Simulation summary

LAK predicts that Ag3CuCa4Te4F4 (space group I-42m) (remark: doubtful) has a hole conductivity effective mass (directional harmonic mean) of 0.565 m0.